{"formula": "VNiGe", "sg": "P-6m2, No. 187", "case": "applied [0001]–[1-100] shear of +4.5%", "xc": "DFT-r2SCAN", "remark": "doubtful: two programs disagree under PBEsol", "extinction coefficient at 589 nm": 2.514}
{"formula": "PtGe", "sg": "P63/mmc, No. 194", "xc": "DFT-PBEsol", "remark": "doubtful: two programs disagree under PBEsol", "extinction coefficient at 589 nm": 3.647, "refractive index at 193 nm": 1.444}